Simulation summary

When a Ge dangling bond (backed by two Ge and one O) near the interface of SiO2 on Ge(001) (0.6 Å into the Ge from interface 1, total charge 0, reaction: Ge• + HCl → Ge-Cl + H) is calculated with r2SCAN + harmonic transition-state theory (remark: one path at one site in one model; a route with other bond changes is lower; the released atom ends up bonded, not free; an end point may not be fully relaxed; may include a change elsewhere in the stack; more than one step, with one saddle converged; only H's modes are counted; no tunnelling; not checked against measurements), the KIE (k_H/k_D) of the reverse reaction at 125 °C is 2.6 and the KIE (k_H/k_D) of the reverse reaction at 400 °C is 1.9. When missing O atom near the interface of a HfSiO4 film on Si(001) (2.7 Å into the amorphous HfSiO4 from interface 1, the upper (001) face of Si against HfSiO4, total charge 0, reaction: the O vacancy + H2 → 2 H on its cations) is calculated with r2SCAN + harmonic transition-state theory (remark: one path at one site in one model; the end differs between HSE06 and r2SCAN; only H's modes are counted; no tunnelling; not checked against measurements), the KIE (k_H/k_D) of the reverse reaction at 125 °C is 2.6 and the KIE (k_H/k_D) of the reverse reaction at 400 °C is 1.9.